Computed values

Within r²SCAN, BaBiO(AsO₄) in P-1 (300 K) is found to have a third-order force as a percentage of the second-order force for classical thermal displacements of 15, a % of heat-carrying phonon scattering from 4ph processes of 11 and a tunnelling contribution as a percentage of thermal conductivity of 9.

antiperovskite tetracobalt nitride (300 K) was studied in r²SCAN, where its third-order force as a percentage of the second-order force for classical thermal displacements equals 19, its % of heat-carrying phonon scattering from 4ph processes equals 17 and its tunnelling contribution as a percentage of thermal conductivity equals 2.

Within r²SCAN, AlTaO4 in I41/a (at 300 K) is found to have a third-order force as a percentage of the second-order force for classical thermal displacements of 11, a % of heat-carrying phonon scattering from 4ph processes of 3 and a tunnelling contribution as a percentage of thermal conductivity of 6.

CaMgSn in P-62m (600 K) was studied in r²SCAN, where its third-order force as a percentage of the second-order force for classical thermal displacements equals 27, its % of heat-carrying phonon scattering from 4ph processes equals 8 and its tunnelling contribution as a percentage of thermal conductivity equals 8.

BaFe₂Se₃ in Pm (300 K) was studied in r²SCAN+rVV10, where its third-order force as a percentage of the second-order force for classical thermal displacements equals 22, its % of heat-carrying phonon scattering from 4ph processes equals 24 and its tunnelling contribution as a percentage of thermal conductivity equals 33.

Within r²SCAN, ordered MgGeAs₁.₅P₀.₅ in C2 (600 K) is found to have a third-order force as a percentage of the second-order force for classical thermal displacements of 25, a % of heat-carrying phonon scattering from 4ph processes of 14 and a tunnelling contribution as a percentage of thermal conductivity of 2.

Cs₃Sr₂UTe₆ in C2/m (300 K) was studied in r²SCAN+rVV10, where its third-order force as a percentage of the second-order force for classical thermal displacements equals 23, its % of heat-carrying phonon scattering from 4ph processes equals 11 and its tunnelling contribution as a percentage of thermal conductivity equals 9.

2H-molybdenum ditelluride (300 K) was studied in r²SCAN+rVV10, where its third-order force as a percentage of the second-order force for classical thermal displacements equals 13, its % of heat-carrying phonon scattering from 4ph processes equals 3 and its tunnelling contribution as a percentage of thermal conductivity equals 0.00.

Within r²SCAN, Bi(SeO3)Cl in P212121 (at 300 K) is found to have a third-order force as a percentage of the second-order force for classical thermal displacements of 16, a % of heat-carrying phonon scattering from 4ph processes of 13 and a tunnelling contribution as a percentage of thermal conductivity of 23.

Within r²SCAN, Al₄SnS₇ in Pc (600 K) is found to have a third-order force as a percentage of the second-order force for classical thermal displacements of 24, a % of heat-carrying phonon scattering from 4ph processes of 32 and a tunnelling contribution as a percentage of thermal conductivity of 38.

Within r²SCAN, Au₃AsS₃ in R3c (600 K) is found to have a third-order force as a percentage of the second-order force for classical thermal displacements of 28, a % of heat-carrying phonon scattering from 4ph processes of 46 and a tunnelling contribution as a percentage of thermal conductivity of 32.

Within r²SCAN, Ti₂Pt₂GaSb in I-42d (300 K) is found to have a third-order force as a percentage of the second-order force for classical thermal displacements of 15, a % of heat-carrying phonon scattering from 4ph processes of 3 and a tunnelling contribution as a percentage of thermal conductivity of 2.

Within r²SCAN+rVV10, ordered Sn₂Se₀.₅S₂.₅ in C2/m (300 K) is found to have a third-order force as a percentage of the second-order force for classical thermal displacements of 22, a % of heat-carrying phonon scattering from 4ph processes of 7 and a tunnelling contribution as a percentage of thermal conductivity of 13.

Within r²SCAN+rVV10, AgCuZnSiTe4 in I-4 (at 300 K) is found to have a third-order force as a percentage of the second-order force for classical thermal displacements of 22, a % of heat-carrying phonon scattering from 4ph processes of 17 and a tunnelling contribution as a percentage of thermal conductivity of 3.

Co₃B₇O₁₃I in R3c (300 K) was studied in r²SCAN+U, where its third-order force as a percentage of the second-order force for classical thermal displacements equals 10, its % of heat-carrying phonon scattering from 4ph processes equals 6 and its tunnelling contribution as a percentage of thermal conductivity equals 10.

Within r²SCAN, LaSiP₃ in P2₁/c (600 K) is found to have a third-order force as a percentage of the second-order force for classical thermal displacements of 24, a % of heat-carrying phonon scattering from 4ph processes of 9 and a tunnelling contribution as a percentage of thermal conductivity of 8.

Within r²SCAN+U, Mg₂Co₃O₈ in P6₃mc (600 K) is found to have a third-order force as a percentage of the second-order force for classical thermal displacements of 18, a % of heat-carrying phonon scattering from 4ph processes of 5 and a tunnelling contribution as a percentage of thermal conductivity of 6.

Within r²SCAN, MgGaAlS₄ in I-4 (300 K) is found to have a third-order force as a percentage of the second-order force for classical thermal displacements of 17, a % of heat-carrying phonon scattering from 4ph processes of 6 and a tunnelling contribution as a percentage of thermal conductivity of 1.

ordered In₀.₂₅Al₀.₇₅Te in P6₃mc (600 K) was studied in r²SCAN+rVV10, where its third-order force as a percentage of the second-order force for classical thermal displacements equals 26, its % of heat-carrying phonon scattering from 4ph processes equals 23 and its tunnelling contribution as a percentage of thermal conductivity equals 1.

Within r²SCAN, Tm3Au3Sb4 in I-43d (at 300 K) is found to have a third-order force as a percentage of the second-order force for classical thermal displacements of 20, a % of heat-carrying phonon scattering from 4ph processes of 5 and a tunnelling contribution as a percentage of thermal conductivity of 10.

BaI2 in P-62m (at 300 K) was studied in r²SCAN+rVV10, where its third-order force as a percentage of the second-order force for classical thermal displacements equals 21, its % of heat-carrying phonon scattering from 4ph processes equals 18 and its tunnelling contribution as a percentage of thermal conductivity equals 36.

Within r²SCAN, AlB2-type hafnium diboride in P6/mmm (300 K) is found to have a third-order force as a percentage of the second-order force for classical thermal displacements of 10, a % of heat-carrying phonon scattering from 4ph processes of 2 and a tunnelling contribution as a percentage of thermal conductivity of 0.00.

MgHfN₂ in I4₁/amd (300 K) was studied in r²SCAN, where its third-order force as a percentage of the second-order force for classical thermal displacements equals 11, its % of heat-carrying phonon scattering from 4ph processes equals 11 and its tunnelling contribution as a percentage of thermal conductivity equals 2.

Within r²SCAN, CuCoGeS₄ in Imma (300 K) is found to have a third-order force as a percentage of the second-order force for classical thermal displacements of 15, a % of heat-carrying phonon scattering from 4ph processes of 6 and a tunnelling contribution as a percentage of thermal conductivity of 2.

Ca₄MgSe₅ in R-3m (300 K) was studied in r²SCAN+rVV10, where its third-order force as a percentage of the second-order force for classical thermal displacements equals 19, its % of heat-carrying phonon scattering from 4ph processes equals 12 and its tunnelling contribution as a percentage of thermal conductivity equals 6.

Within r²SCAN, ordered Ge₀.₅Si₀.₅ in P-6m2 (600 K) is found to have a third-order force as a percentage of the second-order force for classical thermal displacements of 20, a % of heat-carrying phonon scattering from 4ph processes of 16 and a tunnelling contribution as a percentage of thermal conductivity of 0.00.

Ba4TeSeI2 in P2/m (at 300 K) was studied in r²SCAN+rVV10, where its third-order force as a percentage of the second-order force for classical thermal displacements equals 22, its % of heat-carrying phonon scattering from 4ph processes equals 17 and its tunnelling contribution as a percentage of thermal conductivity equals 3.

holmium(III) sulfide in Pnma (300 K) was studied in r²SCAN, where its third-order force as a percentage of the second-order force for classical thermal displacements equals 15, its % of heat-carrying phonon scattering from 4ph processes equals 6 and its tunnelling contribution as a percentage of thermal conductivity equals 6.

Within r²SCAN+U, CrSnMoO₆ in P4₂nm (600 K) is found to have a third-order force as a percentage of the second-order force for classical thermal displacements of 19, a % of heat-carrying phonon scattering from 4ph processes of 5 and a tunnelling contribution as a percentage of thermal conductivity of 6.

RbFe2Se3 in Cmcm (at 300 K) was studied in r²SCAN+rVV10, where its third-order force as a percentage of the second-order force for classical thermal displacements equals 21, its % of heat-carrying phonon scattering from 4ph processes equals 22 and its tunnelling contribution as a percentage of thermal conductivity equals 8.

Within r²SCAN+U, MnHfO4 in P2/c (at 300 K) is found to have a third-order force as a percentage of the second-order force for classical thermal displacements of 12, a % of heat-carrying phonon scattering from 4ph processes of 18 and a tunnelling contribution as a percentage of thermal conductivity of 8.

Within r²SCAN, BaSr₂AlO₄F in I4/mcm (600 K) is found to have a third-order force as a percentage of the second-order force for classical thermal displacements of 22, a % of heat-carrying phonon scattering from 4ph processes of 18 and a tunnelling contribution as a percentage of thermal conductivity of 23.